{"formula": "Sr2CaWO6", "sg": "I4/m", "xc": "r2SCAN", "valence-band hole effective mass within the ab plane [mₑ]": 3.5, "hole eff. mass (c direction) [mₑ]": 16}
{"formula": "SrRh4As12", "sg": "Im-3", "xc": "r2SCAN", "DOS at E_F [per eV per atom]": 0.54}